Simulation summary

crystal	space group	functional	volume [A^3/atom]
Cs2KAm2Si4O14	Cmmm	r²SCAN	16.1
Sc2TaAl9	P4/mmm	r²SCAN	16.6
NpTi4S8	R-3m	r²SCAN	20.8
KZnBi	P6_3/mmc	r²SCAN+rVV10	32.6
Y2Cu4GaSi3	P-4m2	r²SCAN	15.8
La2IrAgAl	P2_1/m	r²SCAN	24.8
Zr3Ni2Zn9	Immm	r²SCAN	15.2
CeSe4Br6	P-1	r²SCAN+rVV10	32.1
CdAu2I4	I-4	r²SCAN+rVV10	35.2
K3TbY2S6	C2/m	r²SCAN+rVV10	25.6
MgAg3Ga	P2_1/c	r²SCAN	17.3
ordered Zr0.25Ti0.75Co	P4/mmm	r²SCAN	14.2
Zn2(O2)F4	Cm	r²SCAN+rVV10	12.6
Ra2ThTiO6	Fm-3m	r²SCAN	15.9
La2Al2Ge	Cmcm	r²SCAN	25.9
LiZrRuSb	F-43m	r²SCAN	16.6
ordered Zr0.5Ti0.5CoIrZn	P-4m2	r²SCAN	14.1
PrAgAl2	R-3m	r²SCAN	20.8
CaP	P-6m2	r²SCAN	24.3
RaPb(SO4)2	Pmc21	r²SCAN	14.3
Tl3NdSb2Se6	C2/m	r²SCAN+rVV10	29.0
Ta2Rh2Au	P4/mbm	r²SCAN	16.4
W3Co3C	Fd-3m	r²SCAN	12.0
Y2ScGa2	P4/mbm	r²SCAN	23.8
Sc2Zn16Ga	R3m	r²SCAN	15.0
ordered Sr0.5Ca2.5Cd2	P4/mmm	r²SCAN	31.9
SrLaTcN4	P21/m	r²SCAN	17.2
LaIrGe	Pnma	r²SCAN	20.8
La4Zn2O	I4/mmm	r²SCAN	27.0
Nb6Mo5Pt	Immm	r²SCAN	16.6
HfZr5Ti2	Immm	r²SCAN	21.8
Mg2PtSn2	P-1	r²SCAN	22.0